DFT results

At the DFT (r2SCAN) level, theta-phase CuAl<sub>2</sub>, (101)[010] symmetric tilt GB, Si on Al site (substituting on the most compressed Al site, one solute atom per 0.92 nm²) (remark: not checked against measurements; a lower structure of the clean boundary exists) shows a segregation energy from substitutional solution in the CuAl<sub>2</sub> bulk (negative when the solute is bound) of -0.04 eV.